{"compound": "m-HfO2(-111) fluorinated to 18.3 F per nm²", "system": "etch step HBr(g) → Br (on 1 Hf) + H (on 1 O), with the surface's Hf-F and Hf-F formed, and O-Hf and Hf-F parted (HBr splitting its H-Br bond, starting over Hf and O), periodic surface cell, 1.31 nm² in area", "method": "r²SCAN+rVV10", "remark": "not checked against measurements; the surface is metastable, as it has a lower form", "adsorption energy before reaction (negative if bound) [eV]": -0.35, "reaction energy (from the separated reactants to the product) [eV]": 0.58}
{"compound": "OH-functionalized amorphous SiO2 (4.1 groups/nm²)", "system": "reaction (O)2Al(OiPr)* + H2O → (O)2Al(OH)* + iPrOH (co-reactant's ligand exchange; following O-H* + AlMe2(OiPr) → O-AlMe(OiPr)* + CH4 and then O-H* + O-AlMe(OiPr)* → (O)2Al(OiPr)* + CH4; the grafted Al is bonded to two O, one OH and one Si of the surface), simulation box cross-sectional area: 1.45 nm2", "method": "r²SCAN+rVV10", "remark": "not checked against measurements; includes a rearrangement of the surface; one patch of a glass that a learned potential made", "adsorption energy before reaction (negative if bound) [eV]": -1.28}
{"compound": "Ge(111):H (1 H per top Ge)", "system": "etch step (*Ge)SiH3 + HCl(g) → *GeH + SiH3Cl(g) (HCl breaking the last Si-Ge back bond), simulation box with 1.25 nm² in-plane area", "method": "HSE06-D3(BJ)//r²SCAN+rVV10 with a CCSD(T) cluster correction", "remark": "not checked against measurements", "adsorption energy before reaction (negative if bound) [eV]": -0.18, "reaction energy (from the separated reactants to the separated products) [eV]": -0.40, "reaction energy (from the separated reactants to the adsorbed products, before desorption) [eV]": -0.66, "desorption energy of the gaseous product [eV]": 0.26}
{"compound": "amorphous Si3N4 functionalized with NH2 (4.3/nm²) and NH (4.3/nm²)", "system": "etch step (*N)2SiF2 + HCl(g) → (*N)SiClF2 + *NH (HCl breaking the Si-N back bond; once the site has reacted with 1 HF), at the Si atom initially bonded to two F (1.59, 1.60 Å) and two N (1.71, 1.73 Å), 1.71 Å bond cleaved, 1.16 nm² surface cell", "method": "r²SCAN+rVV10", "remark": "not checked against measurements; a proton is already shared or passed in the adsorbed state; one patch of a glass that a learned potential made; one site of one small amorphous model; the surface is metastable, as it has a lower form", "adsorption energy before reaction (negative if bound) [eV]": -0.99}
{"compound": "clean InAs(110)", "system": "reaction AsH3(g) → AsH2* + H* (dissociative adsorption; AsH2 goes to the In atom and H to the As atom) at two bonded surface atoms (bare In and bare As), 1.57 nm² cell", "method": "rev-vdW-DF2//r²SCAN+rVV10", "remark": "not checked against measurements", "adsorption energy before reaction (negative if bound) [eV]": -0.45, "reaction energy (from the separated reactants to the product) [eV]": -0.56}
{"compound": "LaF3(0001) facet", "system": "ligand transfer F* + MoO2Cl2 → Cl* + MoO2FCl, which hands Cl to a top La atom (originally bonded to 9 F), periodic surface cell, 1.33 nm² in area", "method": "RPBE//r²SCAN+rVV10", "remark": "not checked against measurements", "adsorption energy before reaction (negative if bound) [eV]": 0.09}
{"compound": "HfF4(100) facet", "system": "ligand transfer F* + Zn(CH3)2 → CH3* + ZnF(CH3), which hands CH3 to a top Hf atom (originally bonded to 6 F), periodic surface cell, 1.52 nm² in area", "method": "r²SCAN+rVV10", "remark": "not checked against measurements", "adsorption energy before reaction (negative if bound) [eV]": -0.87, "reaction energy (from the separated reactants to the separated products) [eV]": 1.17, "reaction energy (from the separated reactants to the adsorbed products, before desorption) [eV]": -0.84, "desorption energy of the gaseous product [eV]": 2.02}
{"compound": "chlorine-passivated Si(100)-2×1 surface with one chlorine atom on each dimer atom", "system": "etch step (*Si)2(*SiCl)SiCl + HCl(g) → (*Si)(*SiCl)SiCl2 + *SiH (HCl breaking the Si-Si back bond; doped with As; As in place of a subsurface Si, two bonds from the site), simulation box with 1.18 nm² in-plane area", "method": "RPBE//r²SCAN+rVV10", "remark": "not checked against measurements; a state is metallic, and so sensitive to the k-mesh", "adsorption energy before reaction (negative if bound) [eV]": 0.07, "reaction energy (from the separated reactants to the product, at the best site found) [eV]": 0.98}